DFT results

When Mg3Y3PdSi2 (No. 189) is calculated with optB88-vdW (remark: doubtful: it includes the strain energy of another functional's geometry), the ΔHf is -0.72 eV per atom. When Zr4CoPd (P4/mmm) is calculated with WC, the DOS near EF (about ±0.2 eV) is 0.888 states/eV per atom, the spin polarization near EF is -2.82 % and the largest local spin magnetic moment μ_spin is 0.831 Bohr magnetons.